Simulation summary

low-density a-InGaZnO4 model with ρ = 5.24 g·cm⁻³, O atom (bonded to 2 In and 1 Zn; 2.39 Å from the defect) at interstitial H (charge +1; as a hydroxyl; nearest metals Ga at 2.3 Å, Zn at 2.6 Å, In at 2.6 Å, Zn at 3.1 Å and Zn at 3.4 Å); LAK on r2SCAN geometries (remark: such values missed their lab check; a learned potential made the glass); electric quadrupole coupling constant C_Q of the O-17 nucleus: 1.97 MHz
Bi2 Pt3 S2 in I213, r2SCAN structure; DFT (PBEsol); ⟨vF⟩: 6.31 ×10⁵ m/s
α-quartz SiO2 in P3221, complex of carbon substituting for silicon and aluminum substituting for silicon, charge -1, C1 symmetry, local vibrational mode: the 3rd highest of 5, in a phonon gap; DFT (r2SCAN) (remark: its lab check passed, but had no case like this); ν_harm: 957 cm⁻¹; vibrational frequency in the harmonic approximation with the defect's C labelled as ¹³C rather than ¹²C: 944 cm⁻¹
HF-induced Si–C bond scission in Si(CH3)3–CH3 (low-k OSG cluster model) in water, 3 further explicit waters, etchant at 1 mol/L, direct path with no adduct; DLPNO-CCSD(T)/CBS//B3LYP-D4 plus ωB97M-V/SMD solvation (remark: this method missed its lab check); Gibbs free energy of activation ΔG‡ at 25 °C for the greatest climb from the reactants or any previously reached minimum: 173.4 kJ/mol; log₁₀(k_TST/s⁻¹) per bond (25 °C, [etchant] = 1 M): -17.6
extra Na atom in amorphous SiO2 with one OH group per six Si, Fermi level at mid-gap; PBEsol on r2SCAN geometries (remark: not checked against measurements; the glass is a bond-switching model); charge state with the lowest formation energy: 1 e
cleavage of the Ge–Ge bond in Ge(GeH3)3-GeH3 (Ge cluster model) by F⁻ in aqueous solution, 3 further explicit waters, etchant at 1 mol/L, direct path with no adduct; LC-ωPBE-D3(BJ)/SMD//B3LYP-D4 (remark: this method missed its lab check); ΔG(separated reactants → reactant complex) at 25 °C: 33.6 kJ/mol; ΔG(INT) relative to isolated reactants (bond cleaved, new group on central atom, T = 25 °C): 170.2 kJ/mol; ΔG‡ of TS2 (Ge–O bond making with H transfer, 25 °C) measured from the separated reactants: 185.8 kJ/mol; ΔGPC relative to isolated reactants (T = 25 °C): 91.5 kJ/mol
4H-SiC in P63mc, Cu on C's site, on the 2a site with 4 Si neighbours at a mean 1.89 Å, with the pure elements as reservoirs; hybrid DFT (HSE06) (remark: not checked against measurements); defect formation energy at mid-gap: 6.58 eV; q minimizing the formation energy E_f(q) at EF = Eg/2 above the VBM: 1 e; ΔEf(q = +3) with the Fermi energy at the VBM: 2.42 eV; ΔEf(q = +2) with the Fermi energy at the VBM: 3.71 eV; ΔEf(q = +1) with the Fermi energy at the VBM: 5.01 eV; ΔEf(q = 0) with the Fermi energy at the VBM: 6.81 eV
clean (0001) surface of ruthenium, reaction MeSH → SMe* + H* (by S-H scission; MeSH = methanethiol), 1.01 nm² cell; rev-vdW-DF2//r2SCAN+rVV10 (remark: not checked against measurements); final-state energy with products adsorbed, relative to reactants at infinite separation: -2.89 eV
monoclinic ZrO2 in P21/c, platinum substituting for zirconium; G0W0@r2SCAN + r2SCAN relaxation energies (remark: spin-orbit coupling matters here, and is left out; less sure for a partly filled d or f shell; the host's gap may be too narrow; a doubtful quasiparticle; not converged with the cell's size; not checked against measurements); (−2/0) level relative to the valence band maximum: 2.93 eV
amorphous In-Ga-Zn-O (In:Ga:Zn = 2:2:1), Ga atom (bonded to 4 O; 3.97 Å from the defect) at interstitial H (charge -1; as H on metal; nearest metals Ga at 1.6 Å, In at 2.5 Å, Zn at 3.3 Å, Zn at 3.3 Å and In at 3.3 Å); DFT (r2SCAN) (remark: such values missed their lab check; a learned potential made the glass; usually not the lowest form at this charge); C_Q (e²qQ/h) of ⁷¹Ga: -16.9 MHz; ηQ: 0.42
Ni-site Cu at the (110) twin boundary in NiSi (MnP structure type), substituting on the most compressed Ni site, one solute atom per 0.68 nm²; DFT (r2SCAN) (remark: not checked against measurements); segregation energy relative to a substitutional site in bulk NiSi (negative = favorable segregation): 0.02 eV
tetragonal (P4mm) BaTiO3(001) sandwiched between RuO2-terminated SrRuO3(001) electrodes under short-circuit conditions, 17 cation planes thick, ending in BaO, cubic perovskite SrRuO3 strained to fit the film, abrupt single-domain model, with La in place of all the outermost cations at its top interface, polarized away from the top interface, reached by spontaneous reversal from the opposite polarity; spin-polarized r2SCAN+rVV10 on geometries relaxed without spin (remark: the same calculation in HSE06 missed its lab check; sensitive to spin; a band edge is near the Fermi level in r2SCAN+rVV10, so carriers may spill into the film); Φn (P pointing away from the interface): 0.14 eV; Schottky barrier for electrons ΦBn (P toward the contact): 0.09 eV; hole barrier height for polarization directed away from the interface: 2.08 eV; hole injection barrier at the electrode to which the polarization points: 2.13 eV
rhombohedral BaTiO3 in R3m, carbon interstitial; G0W0@r2SCAN + r2SCAN relaxation energies (remark: a lower state may be missing; the host's gap is unsure; not converged with the cell's size; not checked against measurements); (−2/−1) level relative to the valence band maximum: 3.55 eV
reaction Al(CH3CH(CH3)O)(C2H5)2* → Al(CH3CH(CH3)O)(C2H5)* + C2H5* on Al-terminated γ-TiAl(110); rev-vdW-DF2 (remark: this method puts whole depositions too far uphill); reaction energy E_rxn, non-interacting separate adsorbates: -0.04 eV
TiN in Fm-3m, randomly placed O atoms on N sites, 5.8 per 100 lattice sites, or 12% of the N sites; r2SCAN on PBEsol geometries; rough proportion of the projected density of states (PDOS) at the Fermi energy due to titanium: 90 %; rough proportion of the projected density of states (PDOS) at the Fermi energy due to nitrogen: 9 %; rough proportion of the projected density of states (PDOS) at the Fermi energy due to oxygen: 2 %
O3 Pb1 Zr1 in Pbam, yttrium substituting for zirconium; hybrid DFT (HSE06) (remark: this charge state isn't settled); shortest Y–O separation, defect charge +1: 2.18 angstrom; off-center displacement of Y (charge state +1): 0.05 angstrom; shortest Y–O separation, defect charge -1: 2.17 angstrom; off-center displacement of Y (charge state -1): 0.02 angstrom